DFT results

GaInHgO4 in Imma, no. 74 by r²SCAN -> elastic shear modulus 48 GPa, E 131 GPa